DFT results

r²SCAN molecular dynamics gives one impact of a neutral 8 eV He atom on clean W(100) (perpendicular impact on a slab at 0 K, lateral offsets of 1.08 Å from an uppermost W and 1.44 Å from W lying 1.5 Å below the top, depth positive below the highest host atom) (remark: one trajectory, not a mean) a kinetic energy of the slab (at 0.7 fs) of 0.00 eV, a kinetic energy of the slab (at 4 fs) of 0.00 eV, a kinetic energy of the slab (at 7.3 fs) of 0.00 eV, a kinetic energy of the slab (at 10.7 fs) of 0.00 eV, a kinetic energy of the slab (at 14.7 fs) of 0.04 eV and a kinetic energy of the slab (at 19.2 fs) of 0.16 eV.